{"formula": "Sr4YTe5", "sg": "I4/m", "case": "(110) surface, 7.2 Å film", "xc": "r2SCAN", "average DOS within approximately ±0.2 eV of the Fermi level [states/eV per atom]": 0.446}
{"formula": "InAu3Sn", "sg": "Pmmn", "case": "(001) surface, 9.8 Å film", "xc": "PBEsol+D3(BJ)", "average DOS within approximately ±0.2 eV of the Fermi level [states/eV per atom]": 0.356}
{"formula": "W3GeSi5 (110)", "sg": "I4mm", "case": "6.8 Å slab", "xc": "r2SCAN+SOC", "average DOS within approximately ±0.2 eV of the Fermi level [states/eV per atom]": 0.598}
{"formula": "Nb5Ge", "sg": "Cmmm", "case": "(010) surface, 20.3 Å film", "xc": "HSE06", "average DOS within approximately ±0.2 eV of the Fermi level [states/eV per atom]": 0.689}
{"formula": "PtPb2", "sg": "I4/mcm", "xc": "LDA (VWN)", "average DOS within approximately ±0.2 eV of the Fermi level [states/eV per atom]": 0.522}
{"formula": "ScVFe2 (110)", "sg": "P4/mmm", "case": "10.3 Å slab", "xc": "r2SCAN", "remark": "doubtful: a missing or small moment may come from starting with too little spin, or none", "average DOS within approximately ±0.2 eV of the Fermi level [states/eV per atom]": 0.714}
{"formula": "ZrV2Te6", "sg": "C2/m", "case": "sheet, number of layers: 2", "xc": "HSE06+D3(BJ)", "remark": "doubtful: the cells may differ in a second way, such as a distortion that only some of them made, so their differences needn't come from the stated change", "average DOS within approximately ±0.2 eV of the Fermi level [states/eV per atom]": 0.295, "electron spin polarization in an energy window around E_F [%]": 35.01, "largest atomic spin magnetic moment [Bohr magnetons]": 1.950}
{"formula": "RuRh2Pt6 (100)", "sg": "C2/m", "case": "8.2 Å slab", "xc": "PBEsol", "average DOS within approximately ±0.2 eV of the Fermi level [states/eV per atom]": 1.893}
{"formula": "Pt3Pd", "sg": "P63/mmc", "case": "(0001) surface, 9.3 Å film", "xc": "TASK", "remark": "doubtful", "average DOS within approximately ±0.2 eV of the Fermi level [states/eV per atom]": 1.655}
{"formula": "CoNi4 (10-11)", "sg": "R-3m", "case": "8.5 Å slab", "xc": "PBEsol", "average DOS within approximately ±0.2 eV of the Fermi level [states/eV per atom]": 1.417, "electron spin polarization in an energy window around E_F [%]": -76.18, "largest atomic spin magnetic moment [Bohr magnetons]": 1.820}
{"formula": "TiCo2Si", "sg": "Fm-3m", "xc": "PBEsol", "average DOS within approximately ±0.2 eV of the Fermi level [states/eV per atom]": 0.456, "average Fermi velocity [10⁵ m/s]": 2.469, "electron spin polarization in an energy window around E_F [%]": 18.08, "largest atomic spin magnetic moment [Bohr magnetons]": 0.987}
{"formula": "HfAu5", "sg": "C2/m", "case": "(100) surface, 17.6 Å film", "xc": "HSE06", "remark": "doubtful", "average DOS within approximately ±0.2 eV of the Fermi level [states/eV per atom]": 0.329}